| Crystal | Space group | Theory | Volume [Å³ per atom] |
|---|---|---|---|
| orthorhombic Cu$_{4}$ScInAl$_{2}$Se$_{8}$ | Amm2 | PET-MAD-S 1.6 (machine-learned potential) | 22.9 |
| monoclinic nickel cobalt selenide NiCo$_{2}$Se$_{4}$ | C2/m | PET-OMat-S (machine-learned potential) | 16.5 |
| tetragonal lanthanum nickel aluminum germanide La$_{2}$NiAl$_{4}$Ge$_{2}$ | I4/mmm | GGA-PBEsol | 19.7 |
| monoclinic CuHg$_{2}$BSe$_{4}$ | C2 | r2SCAN meta-GGA | 22.5 |
| orthorhombic Ta$_{2}$NbAsP$_{2}$ | Amm2 | PET-MAD-S 1.6 (machine-learned potential) | 16.4 |
| monoclinic lanthanum gallium aluminum silicide La$_{2}$GaAl$_{2}$Si$_{3}$ | Pm | r2SCAN meta-GGA | 20.8 |
| tetragonal Mo-Ni compound MoNi$_{8}$ | I4/mmm | GGA-PBEsol | 10.8 |
| Ag6AsPO6 | R3 | WC | 13.6 |
| trigonal Pt$_{3}$GeBi$_{5}$ | P31m | PET-OMAD-S (machine-learned potential) | 24.4 |
| CoNi2Pt2Pd | I-4m2 | r2SCAN meta-GGA | 13.1 |
| tetragonal Hf-Ti-Pt-In compound HfTi$_{3}$Pt$_{18}$In$_{2}$ | I4mm | r2SCAN meta-GGA | 15.6 |
| rhombohedral Mo-Ni compound Mo$_{6}$Ni$_{7}$ | R-3m | r2SCAN meta-GGA | 12.6 |